Computed values

Task: estimate the HSE06@PBE result for W2Mo2S5Se3 in Cm, No. 8.
Answer: calculated smallest valence-to-conduction band gap at the same k-point 2.090 eV

Q: What does LDA give for BeSnAs2 in R3m, No. 160 (remark: doubtful: it includes the strain energy of another functional's geometry)?
A: The E_form is -0.08 eV per atom.

Task: estimate the PBEsol result for ScIn2AlN4 in P2/m, No. 10.
Answer: elastic-constant Debye temperature T_D 623.1 K

Task: estimate the HSE06@PBE result for the (100) surface of InGa2N3 in Cmc21 (9.9 Å film).
Answer: conduction band minimum below the vacuum level 4.52 eV